Simulation summary

Q: What does rev-vdW-DF2 give for monoclinic CrTaTe4 (#10)?
A: The electronic density of states near the Fermi level (within about 0.2 eV) is 0.408 states/eV per atom, the electron spin polarization in an energy window around E_F is -5.91 % and the maximum atom-resolved spin moment is 2.667 μB.

Q: What does PBEsol give for orthorhombic ordered Ga0.75Al0.25P (#38) (-0.75% biaxial strain in the (001) plane)?
A: The strain energy E_s is 1.079 meV/atom and the mean in-plane stress σ_∥ (positive = tensile) is -1.056 GPa.

Task: estimate the SevenNet-l3i5 (machine-learned potential) result for orthorhombic BaSr2Ru3O9 (#65) (-4.5% biaxial strain in the (100) plane).
Answer: atomic volume 12.3 Å³/atom

Q: What does WC give for monoclinic Ti3Ni3Al2 (#6)?
A: The electronic density of states near the Fermi level (within about 0.2 eV) is 0.877 states/eV per atom.